First-principles data

Task: estimate the HSE result for Al5Ga2Sb7 in #160 (+2% biaxial strain in the (0001) plane, other dimensions held).
Answer: calculated E_gap 0.9 eV